Computed values

Crystal, Functional, Remark, Adatom hop rate per path along the second-easiest diffusion direction at 25 °C [s⁻¹], Adatom hop rate per path along the second-easiest diffusion direction at 100 °C [s⁻¹], Adatom hop rate per path along the second-easiest diffusion direction at 250 °C [s⁻¹], Adatom hop rate per path along the second-easiest diffusion direction at 400 °C [s⁻¹]
lone iridium adatom on otherwise adsorbate-free β-Mo2N(001), transition-state theory on rev-vdW-DF2, "the same calculation in r2SCAN+rVV10 missed its lab check on barriers; the adatom is metastable, as it's lower once it enters or rearranges the surface", 4.7e-13, 3.6e-08, 0.013, 16
V adatom on bare AlN(10-10), transition-state theory on r2SCAN+rVV10, this method missed its lab check on barriers; the search for paths was incomplete; a saddle lies slightly off the traced path; assumes that the spin changes freely along the path, 2.6e-18, 4e-12, 4.7e-05, 0.39
single Ag adatom on bare rutile TiO2(110), transition-state theory on rev-vdW-DF2 with r2SCAN+rVV10's prefactor, "the same calculation in r2SCAN+rVV10 missed its lab check on barriers; the search for paths was incomplete; depends on the slab's thickness; the prefactor is assumed, and may be tenfold off", 1.4e+06, 2.1e+07, 4.5e+08, 2.5e+09
a single Ge adatom on bare InP(110), transition-state theory on rev-vdW-DF2 with r2SCAN+rVV10's prefactor, "the same calculation in r2SCAN+rVV10 missed its lab check on barriers; a lower route may have been missed; the prefactor is assumed, and may be tenfold off", 11, 2100, 880000, 2.5e+07
single In adatom on the Ru(10-10) surface, transition-state theory on RPBE with PBEsol's prefactor, the same calculation in r2SCAN+rVV10 missed its lab check on barriers; the slab's magnetism may be an artefact, 33, 4800, 1.4e+06, 3.3e+07
a single Mg adatom on Rh(110), transition-state theory on r2SCAN+rVV10 with PBEsol's prefactor, this method missed its lab check on barriers; the slab's magnetism may be an artefact, 2.6e-07, 0.0019, 49, 14000
single Au adatom on the Cu(110) surface, transition-state theory on r2SCAN+rVV10, this method missed its lab check on barriers, 5.9e-08, 0.00051, 15, 4700
a single Co adatom on Mo(211), transition-state theory on r2SCAN+rVV10, this method missed its lab check on barriers; functionals disagree on its spin; the slab's magnetism may be an artefact, 1.2e-12, 9.7e-08, 0.039, 49